DFT results

Si(100)-(2×1), with one OH and one H on each dimer, and every OH on the same side of the row, band of the rock of CH2 bonded to C and N (mixed with the rock of CH3 bonded to C; rock of CH3 bonded to N; the higher in wavenumber of 2 such; one mode per cell) at the reacting site after the step O-H* + Hf(NEtMe)4 → O-Hf(NEtMe)3* + HNEtMe, 1.2 nm² cell by DFT (PBEsol) (remark: not checked against measurements; the product may have lower forms) => infrared intensity per cell for polarization perpendicular to the surface 6.1 km/mol
amorphous SiO2 with 4.1 OH per nm², band of the bend of OH bonded to Si (the lower in wavenumber of 2 such; one mode per cell) at the reacting site after the step O-H* + O-SiMe2(NMe2)* → (O)2SiMe2* + HNMe2 (earlier: SiMe2(NMe2)2 binds at O-H and loses NMe2 as HNMe2), 1.5 nm² cell by r²SCAN+rVV10 (remark: not checked against measurements; one small patch, and a learned potential made the glass; the product may have lower forms) => infrared intensity per cell for polarization perpendicular to the surface 48 km/mol